formula  space group  case  theory  remark  result
cubic Ru₂NiAl  Fm3̄m, no. 225  external pressure of 4 GPa  DFT (PBEsol)  -  N(E) within ~0.2 eV of EF 1.107 states/eV per atom; average Fermi velocity 2.815 10⁵ m/s
cubic CsBi₂  Fd3̄m, no. 227  -  DFT (PBE)  doubtful: the k-mesh, or the interpolation on it, may be too coarse  N(E) within ~0.2 eV of EF 0.717 states/eV per atom
WTe₂  -  2D sheet, +2% equibiaxial in-plane strain  DFT (PBEsol)  -  N(E) within ~0.2 eV of EF 0.150 states/eV per atom; elastic strain energy 11.77 meV/atom; average in-plane stress σ2D (+ tensile, − compressive) 2.545 N/m
monoclinic W₂MoGe₂Si₄  Cm, no. 8  -  rev-vdW-DF2  -  N(E) within ~0.2 eV of EF 0.134 states/eV per atom
PdCo3  R-3m  -  WC  -  N(E) within ~0.2 eV of EF 1.104 states/eV per atom; average Fermi velocity 2.951 10⁵ m/s; spin polarization near the Fermi level -71.38 %; highest spin moment of any atom 1.753 μ_B
orthorhombic Sb₂SiO₅  Imm2, no. 44  using the Sb₂CO₅ cell parameters  PBE+D3(BJ)  -  N(E) within ~0.2 eV of EF 0.071 states/eV per atom
monoclinic TaPtSe₄  P2/m, no. 10  external pressure of 1 GPa  PBE+D3(BJ)  -  N(E) within ~0.2 eV of EF 0.570 states/eV per atom
D022 TaPd₃  I4/mmm, no. 139  -  DFT (PBE)  -  N(E) within ~0.2 eV of EF 0.357 states/eV per atom; average Fermi velocity 5.334 10⁵ m/s
trigonal Ga₂NP  P3m1, no. 156  -3.6% biaxial strain in (0001), no Poisson relaxation  DFT (PBE)  -  N(E) within ~0.2 eV of EF 0.082 states/eV per atom
cubic IrAl₃  Pm3̄m, no. 221  -  revPBE  -  N(E) within ~0.2 eV of EF 0.268 states/eV per atom
trigonal AgCu₂Au  P3m1, no. 156  using the AgCu₂In cell parameters  vdW-DF-cx  doubtful  N(E) within ~0.2 eV of EF 0.294 states/eV per atom
orthorhombic PdPtNi₂  Cmmm, no. 65  -  revPBE  -  N(E) within ~0.2 eV of EF 1.521 states/eV per atom; average Fermi velocity 2.666 10⁵ m/s; spin polarization near the Fermi level -65.73 %; highest spin moment of any atom 0.779 μ_B
orthorhombic Rh₂Co₄Ni  Imm2, no. 44  -  DFT (PBE)  -  N(E) within ~0.2 eV of EF 1.325 states/eV per atom; spin polarization near the Fermi level -32.68 %; highest spin moment of any atom 1.832 μ_B
Ru2PtNi  P4/mmm  on the lattice of Fe2PtNi  DFT-LDA  -  N(E) within ~0.2 eV of EF 1.425 states/eV per atom; average Fermi velocity 3.419 10⁵ m/s; highest spin moment of any atom 0.000 μ_B
trigonal W₂MoTaN₄  P3m1, no. 156  -1.2% axial strain in the [11̄00] direction  DFT (PBE)  -  N(E) within ~0.2 eV of EF 0.317 states/eV per atom; elastic strain energy 2.404 meV/atom; uniaxial stress (+ tensile, − compressive) -6.508 GPa
W4Mo3  Fmm2  -  DFT (PBEsol)  -  N(E) within ~0.2 eV of EF 0.538 states/eV per atom